Simulation summary

crystalline MgF2 in P42/mnm, etch reaction MgF2(s) + 2 CO(g) → MgF2(CO)2(g) by rev-vdW-DF2//r2SCAN+rVV10 (remark: only r2SCAN+rVV10 has a lab check's verdict) -> overall reaction energy per removed atom 3.03 eV
hydroxylated α-Al2O3 (0001) facet with bridge-bonded OH at a surface concentration of 15.3/nm², C atom (bonded to 3 H and N; one of 8 alike) of intact adsorbed Zr(NMe2)4, adsorbate coverage of 0.73 per nm² by PBEsol ΔSCF on r2SCAN+rVV10 geometries (remark: not checked against measurements) -> core-level shift (CLS) of C 1s relative to C with 3 H and one N as bonded neighbours in the isolated Zr(NMe2)4 molecule -1.14 eV
IrH(CO)3 + H2 → IrH3(CO)3 (gas phase, oxidative addition) by ωB97X-D3(BJ) -> ΔS_rxn at 298 K and 1 bar -132.5 J/(mol K), change in zero-point energy on reaction 20.9 kJ/mol
Ruddlesden-Popper form of Ca2TiO4, fully relaxed by LDA (remark: not checked against measurements) -> energy relative to 1 perovskite CaTiO3 + 1 rock-salt CaO 179.0 meV per formula unit
N on O's site in amorphous In-Ga-Zn oxide (In:Ga:Zn = 2:1:2), at an O site originally bonded to Zn at 1.88 Å, Ga at 2.07 Å, In at 2.16 Å, In at 2.34 Å, Fermi level at the conduction band minimum, against ½N2 and ½O2 by HSE06 (relaxed in HSE06) (remark: a learned potential made the glass; not checked against measurements, and a related check on crystals missed; one site in one model) -> formation energy in charge state +1 5.38 eV, formation energy in charge state 0 4.72 eV, formation energy in charge state -1 3.90 eV
interstitial oxygen at an asymmetric 22° grain boundary in hexagonal close-packed ruthenium, boundary planes (10 -9 -1 7)/(5 -11 6 7), MLFF-screened site, rank 114 out of 136 counting from the most stable, areal solute concentration 0.84 atoms/nm² by r²SCAN (remark: not checked against measurements) -> segregation energy relative to the most stable bulk Ru site (negative = bound) -0.38 eV
anatase TiO2(001) hydroxylated to 4.7 terminal OH groups/nm², Cl atom (in ClMoO2; bonded to Mo) of the adsorbed product of the step O-H* + MoO2Cl2 → O-MoO2Cl* + HCl, adsorbate coverage of 0.78 per nm² by HSE06 ΔSCF on r2SCAN+rVV10 geometries (remark: its lab check passed, but had no case like this; the real surface's full reconstruction is left out; the product may have lower forms) -> chlorine 2p3/2 ionisation energy referred to the adsorbate-free surface's vacuum level after calibration against a single measured line 204.82 eV
amorphous In-Ga oxide (In:Ga = 1:1), O atom (bonded to 1 In and 2 Ga; 3.91 Å from the defect) at interstitial H (charge -1; as a hydroxyl; nearest metals Ga at 2.4 Å, In at 2.6 Å, Ga at 2.9 Å, Ga at 3.0 Å and Ga at 3.1 Å) by r²SCAN (remark: not checked against measurements; a learned potential made the glass; metals trap two of the electrons, and in HSE06 such forms are almost never as stable as charge +1; includes a lasting rearrangement of the glass; without the cell's charged background, about 0.2 eV higher per unit of positive charge; with the core hole its sign may differ) -> initial-state contribution to the O 1s binding energy shift from the average over O atoms in the defect-free film -0.04 eV, initial-state ΔBE(O 1s) vs. the same atom without the defect -0.18 eV
an O vacancy in a stack of monoclinic HfO2(010) between TiN(001) electrodes, 9.4 Å from the electrode's outer plane at interface 2, in the monoclinic HfO2, at a site bonded to 4 Hf, 9.4×10¹³ per cm² by LAK (remark: one site in one model) -> defect charge state in electronic equilibrium with the electrode 0.00 e, Bader electrons gained by the electrode from the defect -0.01
N1 Ta1 in P-6m2, No. 187, free-standing 1.88 nm thick (0001) film, 13 atomic layers, Ta-terminated on both sides, T = 300 K, transport along [11-20] by PBEsol + non-self-consistent spin-orbit coupling on rescaled r2SCAN geometries (remark: not checked against measurements; functionals differ widely on its moments) -> ballistic conductance normalised to width 8.37 G₀/nm, ballistic Landauer conductance per cross-sectional area G/A 0.347 ×10¹⁵ S/m², area-normalized ballistic conductance relative to bulk 18.3, bulk-normalized conductivity (CRTA, same τ as bulk) 17.6
Al1 Sb3 Zr5 in P63/mcm, No. 193, r2SCAN-relaxed structure by HSE06 + Boltzmann transport with a constant mean free path (remark: not checked against measurements) -> relative resistivity change in a transverse magnetic field (orbital effect, averaged over three axes, B times mean free path of 100 T nm) 6.0 %, relative resistivity change in a transverse magnetic field (orbital effect, averaged over three axes, B times mean free path of 1000 T nm) 120 %, longitudinal orbital magnetoresistance Δρ/ρ at Bℓ = 100 T nm, averaged over three axes 3.1 %, longitudinal orbital magnetoresistance Δρ/ρ at Bℓ = 1000 T nm, averaged over three axes 28 %
ScCu4In in F-43m, r2SCAN structure by GGA-PBEsol -> ρ₀λ product (constant mean free path approximation) 106 ×10⁻¹⁶ Ω m²
amorphous In-Ga-Zn oxide (In:Ga:Zn = 2:1:1), Zn atom (bonded to 4 O; 3.90 Å from the defect) at an O vacancy holding two H (charge +2; as one H on metal and a hydroxyl; the missing O was bonded to 1 In, 1 Ga and 2 Zn; nearest metals In at 1.8 Å, Zn at 2.0 Å, Zn at 2.2 Å, Ga at 2.4 Å and Zn at 3.6 Å) by HSE06 on r2SCAN geometries (remark: such values missed their lab check; a learned potential made the glass; the sign means little, as η is near 1) -> ⁶⁷Zn quadrupolar coupling constant C_Q -22.1 MHz
the gas-phase dissociative electron attachment e⁻ + Hf(NEtMe) → Hf + NEtMe⁻ by PBE0-D3(BJ)//ωB97X-D3(BJ) (remark: not checked against measurements; an atom's spin-orbit lowering may be too small) -> thermodynamic threshold (T = 0 K) 3.35 eV
gaseous MnCp(OH)⁻, quintet, anion of: (cyclopentadienyl)(hydroxo)manganese by PBE0-D3(BJ)//ωB97X-D3(BJ) -> electronic energy difference E(septet) − E(quintet) 0.22 eV
bond scission of adsorbed WO2Cl that gives WO2* and Cl* on tungsten (110) by RPBE//rev-vdW-DF2 -> activation energy (Ea) relative to the adsorbed reactant state 0.66 eV
the gas-phase reaction CH3NH2 → CH2NH + H2 by rev-vdW-DF2//PBE0-D3(BJ) (remark: the same calculation in ωB97M-V missed its lab check on main-group barriers) -> single-step activation enthalpy at 298 K 391.2 kJ/mol
GeCl(C2H4) + Cl⁺ + 2e⁻ channel in the electron ionization of gas-phase GeCl2(C2H4) by B2GP-PLYP-D3(BJ)//ωB97X-D3(BJ) (remark: not checked against measurements) -> thermodynamic threshold (T = 0 K) 16.53 eV
the aqueous cleavage of the Si-H bond of SiH(SiH3)2-H (a cluster model of silicon) by water (helped by F⁻), 3 further explicit waters, etchant at 1 mol/L, associative path by DLPNO-CCSD(T)/CBS//B3LYP-D4 plus ωB97M-V/SMD solvation (remark: this method missed its lab check) -> ΔG of the reactant complex vs. separated reactants (25 °C) 32.5 kJ/mol, Gibbs energy change at 25 °C on going from the separated reactants to transition state 1 (Si-O formation accompanied by 2 H transfers) 111.1 kJ/mol, Gibbs free energy of the intermediate (adduct) relative to the separated reactants at 25 °C 107.7 kJ/mol, G(TS2) − G(separated reactants) for Si–H cleavage with 2 H transfers at 25 °C 130.2 kJ/mol, Gibbs free energy of the product complex relative to the separated reactants at 25 °C -21.0 kJ/mol
Rh3 Sc1 Si7 in R-3c, No. 167, r2SCAN-relaxed structure by PBEsol + Boltzmann transport with a constant relaxation time (remark: the same calculation in r2SCAN missed its lab check on Hall coefficients for a constant mean free path; the mean Hall coefficient's sign depends on the scattering that is assumed; so anisotropic that a polycrystal's value can lie far from the mean) -> normal Hall coefficient at 295 K (low field along a, negative for n-type conduction) 14.7 ×10⁻¹⁰ m³/C, ordinary Hall resistivity per unit field ρH/B at 295 K for weak B along c (negative for electron-like conduction) 2.70 ×10⁻¹⁰ m³/C, ordinary Hall effect (OHE) coefficient averaged over orientations at 295 K (weak field, negative for electrons) 10.7 ×10⁻¹⁰ m³/C
hydroxylated MgO(111), with 13.1 bridging OH per nm², band of the O-H stretch of hydrogen-bonded OH bonded to three Mg (2 modes per cell) at the reacting site after the step O-H* + MoO2Cl2 → O-MoO2Cl* + HCl, cell area 0.9 nm² by r2SCAN+rVV10 (remark: such values missed their lab check in r2SCAN+rVV10; the product may have lower forms; rough for a hydrogen-bonded group) -> anharmonic frequency (Morse estimate) 3566 cm⁻¹
a-SiO2/a-InGaZnO4 stack, In atom (bonded to 4 O at 1.95 to 2.20 Å; 3.1 Å from the defect's centre; 0.7 Å into the amorphous SiO2 from the interface) at an O vacancy with added H (charge +3; 1.2 Å into the amorphous InGaZnO4 from the interface) in a stack by HSE06 (remark: one small model of the interface; includes a wider rearrangement of the stack; atoms move off their sites; the passivant doesn't stay bonded at the defect) -> ground-state intrinsic atomic orbital charge q_IAO of In 1.35 e
Si28B6P4O75 model of BPSG with three B and two P for every 14 Si, reaction P-O + H2O → P-OH + H-O of one molecule with one P-O bond, for cleavage of one typical 1.56 Å bond between the P under attack (bound to 4 O) and the departing O (bound to 1 P and 1 Si, bond angle 151°) by r2SCAN+rVV10 (remark: the glass is a bond-switching model; the highest of 2 saddles; the H passes by way of another atom; a higher saddle may lie on the way) -> calculated electronic gap of the cell at k = 0 in the transition state (TS) 4.92 eV
unimolecular decomposition of CClI(g) to CCl(g) and I(g) by CCSD(T)//ωB97X-D3(BJ) (remark: not checked against measurements) -> bond dissociation energy at 0 K 1.90 eV